Computed values

Na2In2B2P4O16(OH)2 (space group P21/c) by r2SCAN => effective mass of electrons at an angle of 12° to [10−1] 0.56 m_e, m$_{e}$*[010] 0.61 m_e, effective mass of electrons at an angle of 23° to [101] 0.63 m_e
Pd2Cu2Sb (space group R-3m) by r2SCAN => theoretical electronic band gap E$_{g}$ with SOC included 0.00 eV
Sc$_{6}$Au$_{5}$In (space group Immm) by r2SCAN => imaginary part of the dielectric constant due to interband transitions at 3 eV 9.2, imaginary part of the dielectric constant due to interband transitions at 5 eV 8.4
Ac2CuIrO8 (space group P-1) by r2SCAN => Cu–O nearest-neighbor distance 1.80 Å, Ir–O nearest-neighbor distance 1.89 Å, Ac–O nearest-neighbor distance 2.45 Å
C$_{6}$H$_{6}$N$_{10}$O$_{10}$ (space group P2$_{1}$/c) by r²SCAN+rVV10 => m$_{h}$* (10° from a) 7.8 m_e, valence-band hole effective mass at an angle of 10° to the reciprocal axis c* 14 m_e, hole eff. mass (b direction) 40 m_e
C$_{18}$H$_{5}$F$_{5}$ (space group P-1) by r²SCAN+rVV10 => m*$_{h}$ (15° off [1−10]) 13 m_e, m*$_{h}$ (27° off [110]) 29 m_e
NaHgCrCl$_{6}$ (space group P-31c) by HSE06 => theoretical bandgap 3.84 eV
BaLaPt$_{2}$As$_{2}$ (space group P-3m1) by r2SCAN => hyperbolic bandwidth 0.23 eV, absorptive part ε$_{2}$ of the interband dielectric function averaged from 800 to 2500 nm 18
MnNb3(PO4)6 (space group P1) by r²SCAN+U => net magnetization 0.098 T
RbAgTeCl$_{6}$ (space group P312) by r²SCAN+rVV10 shifted to the HSE06 gap => photon energy hν at the 1 per micron onset of direct absorption 3.80 eV, theoretical offset of the absorption onset above the band gap 0.09 eV, photon energy hν at the 10 per micron onset of direct absorption 4.00 eV, linear absorption coefficient (direct transitions, 589 nm) 0.00 per μm, ideal PCE at 0.5 μm absorber thickness (direct transitions only) 0.3 %
KLaPo2 (space group R-3m) by r²SCAN+rVV10 => La–Po nearest-neighbor distance 3.31 Å, K–Po nearest-neighbor distance 3.58 Å
La$_{2}$HTe$_{2}$F (space group P-6m2) by r2SCAN => m*$_{DOS}$ (electrons) 0.40 m_e, conduction-band effective DOS at room temperature 6.3e+18 per cm³, CB1–CB2 separation 0.95 eV, effective mass of holes 1.1 m_e, hole DOS effective mass 1.7 m_e, N$_{V}$ (300 K) 5.8e+19 per cm³
TiTaAlC (space group P-6m2) by r2SCAN => ρλ along the worst axis 23.9 ×10⁻¹⁶ Ω m²
Li$_{2}$NpBr$_{6}$ (space group P-31m) by r²SCAN+rVV10 => CBM effective mass 16.00 m_e
TaMo$_{6}$ (space group I4/mmm) by r2SCAN => mean atomic volume 15.9 Å3/atom
La$_{3}$Fe$_{2}$Si$_{2}$N$_{3}$ (space group I4/mmm) by r2SCAN => mean Bader charge on lanthanum atoms 1.76 e, mean Bader charge on iron atoms -0.02 e, mean Bader charge on silicon atoms 0.36 e, mean Bader charge on nitrogen atoms -1.99 e